DFT results

formula  case  method  remark  work function change on adsorption [eV]  magnitude of the adsorbate's Hirshfeld spin moment [μB]
ZnEt2 adsorbed on bare Ti(0001)  coverage 0.84 per nm², intact  r2SCAN+rVV10  the slab's magnetism is unchecked; the slab's magnetism is probably much exaggerated; at best metastable, as a reacted form is lower in r2SCAN+rVV10  -0.39  0.33